Simulation summary

K3F2Br in Immm by PET-MAD-S 1.6 (machine-learned potential) → bulk modulus 24 GPa
Hg2Zn2S3Se in Cm by r²SCAN → electron effective mass 0.10 m_e
orthorhombic Ba2Si3 in Cmcm by HSE12s → density of states within about 0.4 eV of the Fermi level 0.409 states/eV per atom
trigonal CdAl2SnO6 in P-3m1, neutral vacancy on the O sublattice (V_O) (next to 3 Al), 30-atom cell, from the pure elements by LAK (remark: doubtful: it includes the strain energy of another functional's geometry) → formation energy 7.0 eV
GdSi in Pnma, (010) surface, 5.8 Å film by HISS → density of states within about 0.2 eV of the Fermi level 0.359 states/eV per atom, spin polarisation near the Fermi level 67.21 %, largest spin moment on one atom 7.299 μB
orthorhombic ZrCoGe in Pnma, (010) face, 7.8 Å film by HSEsol → computed band gap 0.0 eV
InGaBi2 in I-42d by LDA → density of states within about 0.2 eV of the Fermi level 0.097 states/eV per atom
AgBi2S3Cl in P21/m by PET-OMat-S (machine-learned potential) → formation energy -0.5 eV/atom
orthorhombic Zn3Se2Te in C222, neutral vacancy on the Se sublattice (V_Se) (site 1 of 3), 24-atom cell by r²SCAN → mean outward shift of the defect site's first shell of neighbours -0.029 Å, largest shift of a host atom 0.948 Å
SnGe7Te4 in Cm by LDA (remark: doubtful: it includes the strain energy of another functional's geometry) → energy of mixing from Sn2Te and Ge2Te in the Cmcm structure 18.58 meV/atom
monoclinic Zn2WO4 in C2/c, In substituting for Zn (In_Zn), 1 in 8 by r²SCAN → lattice constant a 7.948 Å, lattice constant b 10.86 Å, lattice constant c 4.827 Å, mean distance from the doped site to its 4 nearest neighbours 2.304 Å, change in volume per atom 1.071 %
Na2LiCa6N3Se3 in C2/m by PET-OMAD-S (machine-learned potential) → shear modulus (Hill average) 30.50 GPa, Young's modulus (Hill average) 77.43 GPa, highest zone-centre vibration of the computed cell 608.4 cm⁻¹, energy of mixing from LiCa2NSe and NaCa2NSe in the P4/mmm structure -1.345 meV/atom, Poisson's ratio (Hill average) 0.269, longitudinal speed of sound in a polycrystal 5.433 km/s
ScZr4 in C2/m, neutral Sc-on-Zr antisite, 30-atom cell by HSEsol → density of states within about 0.4 eV of the Fermi level 1.141 states/eV per atom
tetragonal Co5Pd in P4/mmm by SevenNet-l3i5 (machine-learned potential) (remark: without LO-TO splitting) → highest zone-center phonon 272 cm-1
rhombohedral Mg2Zn3Se2Te3 in R3m, (11-20) face, 6.4 Å film by r²SCAN → ionization potential 5.7 eV
monoclinic HfTi5C3 in C2/m, neutral vacancy on the C sublattice (V_C) (site 4 of 4), 36-atom cell, from the pure elements by mBEEF (remark: doubtful: it includes the strain energy of another functional's geometry) → formation energy 2.7 eV
TaZn3 in P63/mmc, (10-10) surface, 11.9 Å film by HSE06 → computed band gap 0.0 eV
monoclinic Au3O4 in P21/c by r2SCAN-L → density of states within about 0.4 eV of the Fermi level 0.377 states/eV per atom
monoclinic Mn2GeBr6 in C2/m by r2SCAN+rVV10 → largest spin moment on one atom 4.607 μB
cubic perovskite BaMoO3 in Pm-3m, Te substituting for Mo (Te_Mo), 1 in 8 by PBEsol (remark: doubtful: the cell's symmetry or starting geometry may have kept it from a lower structure) → substitution energy 5.1 eV
cubic CsVN2 in Fd-3m, neutral Cs self-interstitial (Cs_i), 32-atom cell by HSE06 → computed widest gap near the Fermi level 1.096 eV, computed gap between filled and empty levels 0.000 eV
hexagonal Nb2RhAl3 in P63/mmc, (10-10) face, 9.0 Å film by PBEsol → work function 4.0 eV
TlAlI4 in P21/c, neutral Al-on-Tl antisite, 24-atom cell by r²SCAN → mean outward shift of the defect site's first shell of neighbours -0.040 Å, largest shift of a host atom 0.195 Å
monoclinic TlNi3O6 in C2/m by HSE06 → computed band gap 0.0 eV
monoclinic BeCuSeTe in Cc by PBEsol → volume 21 Å³/atom
Hf5Zr3C8 in P3m1 by r²SCAN → lattice constant a 3.333 Å, lattice constant c 21.06 Å
Fe3AlSi2 in P6/mmm by r²SCAN → magnetic moment 0.8 μB/atom
cubic PdAgTl2Cl6 in Fm-3m, Sn substituting for Tl (Sn_Tl), 1 in 8 by r²SCAN → lattice constant a 10.01 Å, mean distance from the doped site to its 12 nearest neighbours 3.362 Å, change in volume per atom -0.072 %
KTe in P63/mmc, (11-20) surface, 8.3 Å film by LDA → ionization potential 3.9 eV
Sc2S3 in Fddd, Na substituting for Sc (site 1 of 2), 1 in 16 by r²SCAN → lattice constant a 7.399 Å, lattice constant b 10.42 Å, lattice constant c 22.27 Å, mean distance from the doped site to its 6 nearest neighbours 2.726 Å, change in volume per atom 0.500 %
trigonal Sc3PdCu8 in P3m1, neutral vacancy on the Sc sublattice (V_Sc) (next to 12 Cu, 1 Pd and 3 Sc), 36-atom cell by r²SCAN → mean outward shift of the defect site's first shell of neighbours -0.032 Å, largest shift of a host atom 0.329 Å
monoclinic SnGe3O8 in C2/m, neutral vacancy on the O sublattice (V_O) (site 2 of 3), 36-atom cell, from the pure elements by r2SCAN+D3(BJ)-ATM → formation energy 4.3 eV